Formula & Method & Interband contribution to ε_2 at 3 eV & Interband contribution to ε_2 at 5 eV \\
\hline
Heusler Cu₂ZrAl & DFT-r2SCAN & 13 & 13 \\